Ga$_{12}$Zn$_{5}$O$_{2}$N$_{14}$ (Pm), (110) facet / r²SCAN / specific surface energy 1.65 J/m2
Be$_{2}$MgGd$_{2}$Si$_{2}$O$_{10}$ (P2$_{1}$/c) / r²SCAN / B$_{0}$ 161 GPa
PdSr$_{2}$ (Pnma), (010) facet / r²SCAN / specific surface energy 0.46 J/m2
γ-glycine (C2H5O2N) (P31) / HSE06 with spin-orbit coupling / HSE06 Rashba fraction of the CBM spin texture 0.00 %
Ca3Sc4O8 (R-3m) / r²SCAN / polarization-dependent reflectance difference (633 nm) 17 points / imaginary part of the interband dielectric function averaged over 800–2500 nm 3.0 / volume-normalized absorption cross-section of a small spherical particle in water, averaged over λ = 700–1350 nm 45.8 μm² per μm³ / volume-normalized absorption cross-section of a small spherical particle in water, averaged over λ = 400–700 nm 6.1 μm² per μm³
Tb2Fe3Al (P63/mmc) / r²SCAN / ΔH$_{f}$ -0.14 eV atom⁻¹
chalcopyrite CuAlSe2 (I-42d) / HSE06 / assured hole Fermi surface complexity factor (HSE06) 0.9 / assured DOS mass m$_{d}$* for holes from HSE06 0.71 m_0 / N$_{v}$*K* (electrons, HSE06) 0.9 / HSE06 electron effective mass along the lightest direction 0.16 m_0 / m$_{e}$* (HSE06, heaviest direction) 0.17 m_0 / minimum vertical separation between the two lowest conduction bands near the CBM (HSE06) 0.40 eV
Bi$_{2}$PTe$_{3}$I$_{3}$ (P31m), (2$\bar{1}$$\bar{1}$2) facet / r2SCAN+rVV10 / specific surface energy 0.34 J/m2
Ag$_{2}$SiSeS$_{2}$ (Cmc2$_{1}$), bands: hse06, direction: fastest, kelvin: 300, field: 100, length: 50 / ensemble Monte Carlo (on r2SCAN's valleys corrected by HSE06) / electron ⟨v⟩ over the first 50 nm travelled at F = 100 kV/cm 2.45 10⁷ cm/s / Monte Carlo electron mobility along the field 600 cm²/Vs
SmEr9Bi2Pt2Sn7Ge3O42 (P-3m1) / HSE06 (remark: 4f levels left out) / calculated band gap 4.55 eV
CaCs$_{2}$O$_{2}$ (Pna2$_{1}$) / r²SCAN / calculated direct band gap 2.47 eV
Mg2MnCu3Sb2As (Imm2) / r²SCAN / rigidity modulus 41 GPa / modulus of elasticity in tension 106 GPa
Be$_{2}$GeSiN$_{4}$ (I$\bar{4}$2m) / a fit to the RPA's screening (on r2SCAN's bands) / inverse screening length μ 1.48 Å⁻¹
Al$_{2}$Y (P6/mmm) / r²SCAN / ΔH$_{f}$ -0.54 eV atom⁻¹; vs experiment: Al2Y (Fd-3m): formation enthalpy -151 kJ/mol (298 K)
Na$_{3}$Te$_{2}$I (P6$_{3}$/mmc) / r2SCAN+rVV10 with the gap of HSE06, with independent particles / film extinction coefficient at 193 nm 1.51 / n$_{film}$(193 nm) 2.32
SnNa$_{2}$Cl$_{4}$ (Fmm2) / r2SCAN+rVV10 / ΔH$_{f}$ -1.71 eV atom⁻¹